gas-phase dissociation NiCl2(cod) → NiCl(cod) + Cl, cod: 1,5-cyclooctadiene / B2GP-PLYP-D3(BJ)//ωB97X-D3(BJ) (remark: not checked against measurements; the double hybrid and the other functionals disagree) / BDE at 0 K 2.05 eV
theta-CuAl2 (I4/mcm), Hf on Cu's site / RPBE (remark: not checked against measurements) / algebraically smallest eigenvalue of P$_{ij}$, the elastic dipole tensor (positive if the crystal expands) 10.9 eV / second-largest principal component of the elastic dipole tensor (positive if the defect expands the lattice) 10.9 eV / highest principal component of the elastic dipole tensor, P$_{max}$ (positive for expansion of the host) 14.3 eV
IGZO (ZnInGaO$_4$) (#160), Rh atom occupying an In lattice site (Rh$_{In}$) / r²SCAN with HSE06 band edges (remark: such peaks were too low in GaN) / photoluminescence peak energy for radiative recombination of a conduction-band electron with the defect in charge state +1 1.03 eV
Hf$_{0.5}$Zr$_{0.5}$O$_2$:Mg (Pca2₁, 3.12% cation-site substitution, 1.56% of O sites vacant for charge balance), ε$_{biax}$ = +3%, (111) film, one Zr$_{16}$Hf$_{15}$MgO$_{63}$ SQS, monodomain, axes: 1 long, 3 along P (P = 0 in fluorite) / DFT-r2SCAN (remark: not checked against measurements) / elastic stiffness C$_{11}$ 150 GPa / elastic stiffness C$_{22}$ 343 GPa / elastic stiffness C$_{33}$ 349 GPa / elastic stiffness C$_{23}$ 91 GPa / elastic stiffness C$_{13}$ 17 GPa / elastic stiffness C$_{12}$ 39 GPa
gaseous AlMe3(PMe3) / PBE0-D3(BJ) / magnitude of the dipole moment 5.34 D / highest occupied molecular orbital eigenvalue, ε$_{HOMO}$ -6.70 eV / calculated ε$_{LUMO}$ − ε$_{HOMO}$ 6.22 eV / ZPVE 578.7 kJ/mol / standard molar entropy S°_m(298 K) 513 J/(mol K) / harmonic frequency of the strongest IR band 708 cm⁻¹
homogeneous gas reaction in which Ir(CH$_2$CHCH$_2$)(CO)$_3$ and AlH$_3$ swap ligands to yield IrH(CO)$_3$ and AlH$_2$(CH$_2$CHCH$_2$) / ωB97X-D3(BJ) / S(TS) − S(separated reactants) at 298 K and 1 bar on the singlet spin surface -137.7 J/(mol K) / ΔZPE‡ (singlet, relative to separated reactants) 5.5 kJ/mol
sapphire (aluminum(III) oxide), C–vacancy defect pair (C$_{Al}$–V$_{Al}$), charge +2, spin 2, about C1 symmetry, nucleus: O with 3 Al at 1.89 to 1.98 Å, with the most spin, mean of 2 alike / DD-PBE0 on HSE06 geometries (remark: the ground state is unsure) / ¹⁷O Fermi contact term -15.0 MHz / axial component of the ¹⁷O hyperfine tensor, (A∥ − A$_{iso}$)/2 -31.7 MHz / ¹⁷O quadrupolar coupling constant C$_Q$ -13.3 MHz / atomic spin population (Voronoi partitioning) 0.826 electrons
first transition state in the aqueous cleavage of the Si-O bond of Si(OH)-O at a bridgehead of the cage Si(OSiH2O)3SiH (a cluster model of SiO2) by acid hydrolysis with H3O⁺, 3 further explicit waters, etchant at 1 mol/L, associative path; at this point: Si-O forms and H transfer / ωB97M-V/SMD//B3LYP-D4 / Wiberg bond index of the Si–O bond to the leaving group 0.58 / q$_{IAO}$(central Si) 1.89 e / IAO partial charge of the leaving oxygen atom -0.99 e / Si-O Wiberg bond order (forming bond) 0.27
otherwise H-covered 4H-SiC(000-1) with bilayer steps, reaction SiHCl3(g) → SiCl3* + H* (dissociative adsorption; SiCl3 goes to the C atom and H to the Si atom) at an atom of a step's edge and the lower terrace's nearest (bare Si and bare C), 2.62 nm² cell / HSE06-D3(BJ)//r²SCAN+rVV10 (remark: not checked against measurements) / adsorption energy before reaction (negative if bound) -0.80 eV / reaction energy with the separated reactants as the zero of energy, to the product -2.54 eV / reaction energy at the most stable site found, from separated reactants to product -3.99 eV
gas-phase dissociative electron attachment e⁻ + SnMe2(NH2)2 → SnMe2(NH2) + NH2⁻ / B2GP-PLYP-D3(BJ)//ωB97X-D3(BJ) (remark: not checked against measurements) / reaction threshold energy from thermochemistry at 0 K 2.53 eV
MoOI$_3$(ads) → MoOI$_2$(ads) + I(ads) on hexagonal MoSi$_2$(10$\bar{1}$1) (Si termination) / optB88-vdW//rev-vdW-DF2 (remark: the same calculation in rev-vdW-DF2 missed its lab check; the surface itself rearranges) / E$_a$ from the adsorbed reactant 0.01 eV
amorphous gallium-zinc oxide (1:2 Ga:Zn), Zn atom (neighbours O at 1.86 and 1.98 Å; nearest metal Zn at 2.69 Å; 4.74 Å from the defect) with the most spin in its sphere at an O vacancy holding one H (charge 0; as H on metal; the missing O was bonded to 1 Ga and 2 Zn; nearest metals Ga at 1.8 Å, Zn at 1.9 Å, Zn at 2.1 Å, Zn at 3.0 Å and Ga at 3.4 Å) / DFT-r2SCAN (remark: not checked against measurements; a learned potential made the glass; the isotropic part lacks core polarization; this form is never the stable one in HSE06) / contact hyperfine coupling to the Zn-67 nucleus 547 MHz / ⁶⁷Zn HFC tensor principal value of least magnitude 534 MHz / principal ⁶⁷Zn hyperfine coupling constant of intermediate magnitude 538 MHz / largest-magnitude principal value of the ⁶⁷Zn hyperfine tensor 571 MHz
Σ75 (7-51)[11-2] symmetric tilt grain boundary in fcc Cu / RPBE (remark: the same calculation in r2SCAN missed its lab check) / grain boundary formation energy 0.577 J m⁻²
GaN (wurtzite), Sb content 33.3% of cation sites, 0 GPa, Ga$_{32}$Sb$_{16}$N$_{48}$ quasirandom supercell, single configuration / DFT-PBEsol (remark: not checked against measurements; functionals disagree widely) / square of the thickness-mode electromechanical coupling factor k$_t$ 2.1 %
orthorhombic antipolar ZrO$_2$ (space group No. 61, Pbca) containing magnesium on 3.12% of its cation sites and charge-balancing oxygen vacancies on 1.56% of its O sites, ε$_{xx}$ = ε$_{yy}$ = +1% referred to the polar phase's (001) plane, this phase's own lowest-energy orientation, one SQS realization, Zr$_{31}$MgO$_{63}$ / HSE06 on r²SCAN+rVV10 geometries (remark: not checked against measurements) / calculated band-gap energy (counting any defect levels) 5.2 eV
gas-phase reaction GeH3(tBu) → GeH4 + Me2C=CH2 / ωB97M(2)//PBE0-D3(BJ) (remark: not checked against measurements) / reaction enthalpy change, ΔH$_{rxn}$ (298 K) 92.4 kJ/mol
clean MgO(100) surface, C atom (bonded to 3 H and N; one of 8 alike) of intact adsorbed Hf(NMe2)4, coverage 0.71 × 10¹⁴ cm⁻² / HSE06 ΔSCF on r²SCAN+rVV10 geometries (remark: not checked against measurements) / C 1s CLS vs. the C site with one N and 3 H as bonded neighbours in gas-phase TDMAHf -0.84 eV
lithium metatantalate (LiTaO$_3$) (#161), LiNbO$_3$ prototype, [10$\bar{1}$1] tensile loading, all other stresses zero / DFT-r2SCAN (remark: past the first instability in r2SCAN) / minimum Li–O distance at maximum stress among atoms that are neighbors in the unstrained crystal 2.01 Å / d$_{max}$(Li–O) at peak stress over pairs that are neighbors at zero strain 3.62 Å / minimum Ta–O distance at maximum stress among atoms that are neighbors in the unstrained crystal 1.83 Å / d$_{max}$(Ta–O) at peak stress over pairs that are neighbors at zero strain 2.42 Å
Cu monomer at a close-packed step on Ir(100) / DFT-PBEsol / energy change for attachment to the step from the lower terrace, relative to the terrace site -0.264 eV
dissociation of adsorbed cyclo[C(CH)CHCHCHCHCH] into cyclo[C(C)CHCHCHCHCH]* and H* on Mo(110) / rev-vdW-DF2 (remark: this method missed its lab check) / E$_a$ from the adsorbed reactant 0.58 eV
structurally rearranged amorphous SiO$_2$ carrying free OH groups after adsorbing 0.7 HCl molecules per square nanometer, lateral cell area of 1.45 nm² / r²SCAN+rVV10 (remark: a rebuilt layer, which a real surface needn't reach; from a provisional projection; one patch of a glass that a learned potential made) / back-bond strength as mean ICOHP before modification, Si–O bonds that stay intact at surface Si bonding to 1 added Cl -8.84 eV / mean ICOHP of the intact Si–O back bonds after modification, for surface Si bonded to 1 added Cl -8.60 eV
cubic yttrium sesquioxide (#206), Al–H defect pair (Al$_{Y}$–H$_{i}$), lowest-energy configuration for each charge state / DD-r²SCAN (remark: the supercell may bias an open shell's anisotropy; not checked against measurements) / minimum eigenvalue of the elastic dipole tensor P(q = +2), electron chemical potential at the VBM (positive for a defect that expands the host) -9.7 eV / P$_2$ (principal elastic dipole components ordered P$_1$ ≤ P$_2$ ≤ P$_3$, positive = expansive), q = +2, E$_F$ = E$_{VBM}$ -7.9 eV / most positive principal value of the elastic dipole tensor for charge state +2, Fermi level pinned at the VBM (positive for an expansive defect) 2.7 eV
gaseous GeMeCl2⁻, singlet, anion of: dichloro(methyl)germanium / ωB97X-D3(BJ) / vibrational zero-point energy 1.035 eV / lowest harmonic frequency 120 cm⁻¹ / highest harmonic frequency ω$_{max}$ 3146 cm⁻¹
O–Sr pair (neutral atoms, isolated), collision treated classically, repulsive wall only, lowest state found, as a function of relative translational energy / scalar-relativistic PBE0 (remark: not checked against measurements) / transport cross section at 100 eV 2.61 Å² / transport cross section at 300 eV 1.60 Å² / transport cross section at 1000 eV 0.769 Å² / transport cross section at 3000 eV 0.341 Å²
Y-doped rocksalt Al$_{0.67}$Sc$_{0.33}$N with 12.5% of the cation sites substituted, 0 GPa, Al$_{26}$Sc$_{16}$Y$_6$N$_{48}$ quasirandom supercell, single configuration / r²SCAN+rVV10 / CN_eff(N) 5.4 / average length of bonds to N 2.132 Å
acid hydrolysis of the Si-N bond in the silicon oxynitride cluster model Si(NHSiH$_3$)(OSiH$_3$)(OH)-NHSiH$_3$ by aqueous H$_3$O⁺, 3 extra explicit H2O, [etchant] = 1 M, associative pathway / PBE0-D3(BJ)/SMD//B3LYP-D4 (remark: this method missed its lab check; the change with temperature is unreliable; ωB97M-V's Si-N barriers are far below those from measured etch rates) / log10 of the reaction rate per bond in 1/s from the Eyring equation at 80 °C with 1 M etchant 3.3 / log10 of the reaction rate per bond in 1/s from the Eyring equation at 160 °C with 1 M etchant 3.3
B4 zinc monoxide, Sn atom occupying a Zn lattice site (Sn$_{Zn}$), charge +2, atom: O with 1 Sn at 1.97 Å and 3 Zn at 2.07 to 2.09 Å, 2.0 Å from the defect / DFT-r2SCAN / ground-state q$_{Bader}$(O) -1.26 e / shift in the QTAIM atomic charge of O from its value in the defect-free crystal 0.01 e
p(2×2) asymmetric-dimer reconstruction of clean Si(100), C atom (in C4F6, which has no bond to the surface; bonded to 2 F and 2 C; one of 2 alike) of reacted octafluorocyclobutane (split into C4F6 (with no bond to the surface) and 2 × F (on Si)), coverage 0.85 × 10¹⁴ cm⁻² / r²SCAN on r²SCAN+rVV10 geometries (remark: other products may be lower) / ground-state partial charge on C from Bader analysis 1.32 e / C Bader charge (core-hole state, incl. hole charge) 0.32 e / ΔN$_{Bader}$ of the adsorbate (core-hole state minus ground state, overestimates charge transfer) 0.09 / CLS_max − CLS_min for C 1s over like atoms (initial state) 0.09 eV
surface decomposition of CH$_2$NH* to CHNH* + H* on the Si termination of Mo$_3$Si(110) / RPBE//rev-vdW-DF2 / E$_a$ from the adsorbed reactant 0.89 eV / transition-state energy referenced to the vapor-phase reactant -0.04 eV
amorphous In-Ga oxide (In:Ga = 3:1), In atom (neighbours O at 2.17, 2.24, 2.24, 2.24 and 2.31 Å; nearest metal Ga at 2.96 Å; 1.95 Å from the defect) with the most spin in its sphere at an O vacancy holding one H (charge 0; as H on metal; the missing O was bonded to 4 In; nearest metals In at 1.9 Å, In at 2.0 Å, In at 2.4 Å, In at 3.8 Å and In at 3.8 Å) / LAK on r²SCAN geometries (remark: not checked against measurements; a learned potential made the glass; it may ionize in a larger cell; the isotropic part lacks core polarization; this form is never the stable one in HSE06) / a$_{iso}$(¹¹⁵In) 4155 MHz / ¹¹⁵In HFCC (smallest-magnitude principal component) 4080 MHz / second-strongest principal hyperfine coupling to the indium-115 nucleus 4082 MHz / ¹¹⁵In A-tensor principal value (largest by absolute value) 4302 MHz
β-Si$_3$N$_4$(0001) termination carrying 6.0 NH$_2$ + 6.0 NH per nm², Br atom (bonded to Br) of intact adsorbed Br2, coverage 0.67 × 10¹⁴ cm⁻² / r²SCAN ΔSCF on r²SCAN+rVV10 geometries (remark: not checked against measurements) / initial-state contribution to the Br 3d5/2 core-level shift relative to Br bonded to Br in gas-phase Br$_2$ -2.67 eV
amorphous-phase Ga$_2$O$_3$, O atom (bonded to 3 Ga at 1.84 to 1.91 Å), sample 4, generated by quenching, no defect introduced / LAK on r²SCAN geometries (remark: such values missed their lab check; a learned potential made the glass) / ¹⁷O quadrupole coupling constant (C_Q) 6.85 MHz